Computed values

Crystal  Space group  Case  Theory  Remark  Result
Ge4Sb2S7  R-3m  uniaxially strained by -2% along [1-100]  rev-vdW-DF2  -  energy relative to the unstrained cell 2.519 meV/atom; uniaxial stress, positive in tension -1.810 GPa
Bi2GeO5  Cmc2_1  -1.5% equibiaxial strain in (001)  PBEsol  -  energy relative to the unstrained cell 4.142 meV/atom; mean in-plane stress, positive in tension -2.936 GPa
Al2Ga2B3As7  R3m  +1.5% equibiaxial strain in (0001)  PBEsol  -  energy relative to the unstrained cell 4.757 meV/atom; mean in-plane stress, positive in tension 2.655 GPa
silica (SiO2)  Ia-3d  -1.5% equibiaxial strain in (111)  r²SCAN  -  energy relative to the unstrained cell 2.269 meV/atom; mean in-plane stress, positive in tension -1.310 GPa
Bi4Cu2Mg2Ba3  P-3m1  -2% equibiaxial strain in (0001)  SevenNet-l3i5+D3(BJ) (machine-learned potential)  -  energy relative to the unstrained cell 5.898 meV/atom; mean in-plane stress, positive in tension -1.498 GPa
PbGeSi4N8  I-4  +1.5% shear strain between [100] and [001]  GFN1-xTB (tight binding)  -  energy relative to the unstrained cell 0.759 meV/atom; shear stress 1.391 GPa
Sc6As4TeS  C2/m  uniaxially strained by +1% along [001]  PET-MAD-S 1.6 (machine-learned potential)  -  energy relative to the unstrained cell 0.821 meV/atom; uniaxial stress, positive in tension 1.264 GPa
ordered Ta1.5Nb0.5O3  P-1  +2.4% strain along the [100] axis, no transverse cell relaxation  PET-OMAD-S (machine-learned potential)  -  energy relative to the unstrained cell 6.332 meV/atom; uniaxial stress, positive in tension 6.228 GPa
HRhS2  Pmn2_1  -0.8% equibiaxial strain in (010)  LDA  -  energy relative to the unstrained cell 1.311 meV/atom; mean in-plane stress, positive in tension -1.614 GPa
Ag2ScO4  I4_1/a  +1.5% strain along the [001] axis, no transverse cell relaxation  PET-MAD-S 1.6 (machine-learned potential)  -  energy relative to the unstrained cell 2.187 meV/atom; uniaxial stress, positive in tension 3.937 GPa
CrCo2Ge  Fm-3m  -4.5% biaxial strain in the (110) plane  PBEsol  doubtful  energy relative to the unstrained cell 73.17 meV/atom
Ni3CoPd2Ir2Si4  Fmm2  shear strain of +0.75% between the [010] and [100] directions  SevenNet-l3i5 (machine-learned potential)  -  energy relative to the unstrained cell 0.212 meV/atom; shear stress 0.701 GPa
stannite copper zinc germanium selenide  -  +2% equibiaxial strain in (100)  SevenNet-0+D3(BJ) (machine-learned potential)  -  energy relative to the unstrained cell 2.468 meV/atom; mean in-plane stress, positive in tension 0.920 GPa
PbAuLa  P6_3mc  shear strain of +2.25% between the [1-100] and [0001] directions  r²SCAN  -  energy relative to the unstrained cell 1.793 meV/atom; shear stress 0.933 GPa
ZrHfMg2N4  P2/m  (001) plane strained biaxially by +2%, remaining dimensions unchanged  PET-OMAD-S+D3(BJ) (machine-learned potential)  -  energy relative to the unstrained cell 12.68 meV/atom; mean in-plane stress, positive in tension 9.016 GPa
Al3In4NAs6  R3m  +1.5% equibiaxial strain in (0001)  PET-OMAD-S+D3(BJ) (machine-learned potential)  -  energy relative to the unstrained cell 4.158 meV/atom; mean in-plane stress, positive in tension 1.892 GPa
AgBaN  C2/c  uniaxially strained by -1.2% along [010]  PBEsol  -  energy relative to the unstrained cell 0.613 meV/atom; uniaxial stress, positive in tension -0.691 GPa
BaCu4P2  R-3m  -3% biaxial strain in the (0001) plane  PET-OMat-S (machine-learned potential)  -  energy relative to the unstrained cell 18.77 meV/atom; mean in-plane stress, positive in tension -6.441 GPa
SrMg2Hg6  Immm  +3.6% biaxial strain in the (001) plane, other dimensions held  PBEsol  doubtful  energy relative to the unstrained cell 15.63 meV/atom
Hg3SSe2  P3m1  +2% uniaxial strain along [0001], other dimensions held  Stillinger-Weber (force field)  -  energy relative to the unstrained cell 2.971 meV/atom; uniaxial stress, positive in tension 1.743 GPa
CdMgCa2Sr2P4  Cm  uniaxially strained by +1% along [100]  MACE-MPA-0+D3(BJ) (machine-learned potential)  -  energy relative to the unstrained cell 0.527 meV/atom; uniaxial stress, positive in tension 0.710 GPa
EuLi2GeS4  I-42m  +1.5% equibiaxial strain in (100)  PET-OMat-S (machine-learned potential)  -  energy relative to the unstrained cell 2.245 meV/atom; mean in-plane stress, positive in tension 1.120 GPa
cobalt(III) selenide (Co2Se3)  P2_1/m  uniaxially strained by +1% along [001]  PET-OMat-S (machine-learned potential)  -  energy relative to the unstrained cell 0.296 meV/atom; uniaxial stress, positive in tension 0.548 GPa
titanium (Ti)  P6/mmm  shear strain of +2.4% between the [11-20] and [1-100] directions  MEAM (force field)  -  energy relative to the unstrained cell 1.257 meV/atom; shear stress 0.951 GPa